{"compound": "WCrSi4C6", "space_group": "P3m1", "method": "AM05", "density of states within about 0.4 eV of the Fermi level [states/eV per atom]": 0.284, "spin polarisation near the Fermi level [%]": 16.88, "largest spin moment on one atom [μB]": 1.546}
{"compound": "vanadium oxydichloride", "space_group": "#12", "method": "rev-vdW-DF2", "remark": "doubtful: it relaxed to a cell whose proportions differ from the given one's by over 8%", "density of states within about 0.4 eV of the Fermi level [states/eV per atom]": 0.376, "spin polarisation near the Fermi level [%]": 96.56, "largest spin moment on one atom [μB]": 1.038}
{"compound": "ordered Ru3Al2.5Ga1.5", "space_group": "#6", "method": "DFT-r2SCAN", "density of states within about 0.4 eV of the Fermi level [states/eV per atom]": 0.482}
{"compound": "Nb6C5N", "space_group": "#162", "system": "-1.5% (0001) biaxial strain", "method": "DFT (LDA)", "density of states within about 0.4 eV of the Fermi level [states/eV per atom]": 0.449}
{"compound": "Cu6SnO8 (copper tin oxide)", "space_group": "#225", "system": "6 GPa", "method": "DFT-r2SCAN", "density of states within about 0.4 eV of the Fermi level [states/eV per atom]": 0.419}
{"compound": "ZrSeTe", "space_group": "#12", "method": "vdW-DF2", "density of states within about 0.4 eV of the Fermi level [states/eV per atom]": 0.207}
{"compound": "CdSn2S3 (cadmium tin sulfide)", "space_group": "#139", "system": "ordered variant in I4/mmm", "method": "DFT (LDA)", "density of states within about 0.4 eV of the Fermi level [states/eV per atom]": 0.088}
{"compound": "Fe3Ru4Si (iron ruthenium silicide)", "space_group": "#139", "method": "HISS", "density of states within about 0.4 eV of the Fermi level [states/eV per atom]": 0.423, "largest spin moment on one atom [μB]": 3.698}
{"compound": "SnTi3S8", "space_group": "R-3m", "method": "DFT (LDA)", "density of states within about 0.4 eV of the Fermi level [states/eV per atom]": 0.212}
{"compound": "Si9C7", "space_group": "#160", "system": "2 GPa", "method": "rev-vdW-DF2", "remark": "doubtful", "density of states within about 0.4 eV of the Fermi level [states/eV per atom]": 0.229}
{"compound": "Mn2Ag2AsS6", "space_group": "#12", "system": "in the ferromagnetic phase", "method": "OFR2", "density of states within about 0.4 eV of the Fermi level [states/eV per atom]": 0.495, "spin polarisation near the Fermi level [%]": -38.52, "largest spin moment on one atom [μB]": 2.235}
{"compound": "URh2Si2 (uranium rhodium silicide)", "space_group": "#69", "system": "+2.25% (110) biaxial strain", "method": "DFT (LDA)", "density of states within about 0.4 eV of the Fermi level [states/eV per atom]": 1.614, "largest spin moment on one atom [μB]": 1.700, "experiment": "unstrained URh2Si2 (ThCr2Si2 type, I4/mmm): ordered moment = 1.95 μB (for U)"}